Crystal, Space group, expt., Theory, Shear modulus G [GPa], Young's modulus [GPa], Poisson ratio, Mass per unit volume [g/cm³], Bulk modulus under hydrostatic loading [GPa], Elastic anisotropy (universal index)
Cu3NbSe3S, "R3m, No. 160", -, r²SCAN, 25.8, 63.6, 0.23, 5.17, 39.8, 0.35
TmRh3C, "Pm-3m, No. 221", -, r²SCAN, 87.8, 233, 0.32, 11.6, 221, 0.01
NiAu2(CN)8·8H2O, "P-1, No. 2", -, r2SCAN+rVV10, 8.7, 23.0, 0.32, 2.67, 17.3, 4.5
Ba4FeTaO8, "Cmmm, No. 65", -, r2SCAN+U, 52.9, 137, 0.29, 6.85, 111, 0.20
Sr3Mn2VO9, "P2/c, No. 13", -, r2SCAN+U, 86.9, 220, 0.26, 5.50, 153, 0.86
Ca2Rh2ZnSn3, Cm, -, r²SCAN, 34.1, 88.1, 0.29, 6.86, 67.4, 0.97
BiFe2Si2O9, "P1, No. 1", -, r2SCAN+U+rVV10, 38.3, 96.7, 0.26, 4.97, 55.2, 3.2
Ba2AlGe2, C2/m, -, r²SCAN, 24.1, 59.9, 0.24, 4.78, 38.6, 0.33
Sr2NiAuAs2, "P-6m2, No. 187", -, r²SCAN, 35.2, 90.0, 0.28, 6.88, 64.5, 0.27
ScNiZn, "P-62m, No. 189", -, r²SCAN, 30.5, 83.8, 0.38, 6.10, 112, 0.67
SrSn(PO4)2, "C2/c, No. 15", "density = 4.146 g/cm³ (single crystal, 298 K, X-ray density, single-crystal X-ray diffraction)", r²SCAN, 46.1, 115, 0.24, 4.10, 67.0, 0.73
YCd3, Cmcm, -, r²SCAN, 25.1, 66.6, 0.32, 7.59, 62.6, 1.7